Compound  System  Method  Remark  Result
Si-doped GaSb (F-43m, 6.25% of Ga sites substituted, 1.1×10²¹ cm⁻³)  ordered doping with neutral centers, lattice parameters constrained to undoped r2SCAN+rVV10 values, excluding spin-orbit coupling  HSE06 on r2SCAN geometries  this method missed its lab check  rise of the absorption edge (undoped host with as many electrons in rigid bands) 0.681 eV; optical effective mass (undoped host with as many electrons in rigid bands) 0.203 m_e; unscreened plasma energy (undoped host with as many electrons in rigid bands) 2.73 eV
Ti–N bond cleavage in Ti(OH)₃-NHTi(OH)₃ (a cluster model of an oxidized titanium nitride surface) by H₂SO₄ in aqueous solution  with 3 extra waters treated explicitly, 1 mol L⁻¹ preassembled etchant, metal first coordinates the incoming group  r2SCAN-D4/SMD//B3LYP-D4  this method missed its lab check; the change with temperature is unreliable; the metal has fewer neighbors than in many solids, so may react far more easily than its film; the metal may hold too few waters; ωB97M-V's barriers on metals are below measured ones; forms with a further bridge, which can be much lower, were left out  log10 of the Eyring rate per bond in s⁻¹ (80 °C, 1 mol/L of preassociated etchant) 9.1; log10 of the Eyring rate per bond in s⁻¹ (160 °C, 1 mol/L of preassociated etchant) 10.2